| compound | symmetry | theory | calculated band gap [eV] |
|---|---|---|---|
| orthorhombic AlSc2BiN4 | #47 | rev-vdW-DF2 | 0.0 |
| HgBe3S2Se2 | Pmm2 | r2SCAN | 1.8 |